First-principles data

crystal; space group; theory; volume [Å3/atom]
Rb2Sc2F4Br3Cl; I4mm; r2SCAN+D3(BJ); 24.5
Cu2CdPbS4 (copper cadmium lead sulfide); I-42m; PBEsol; 21.5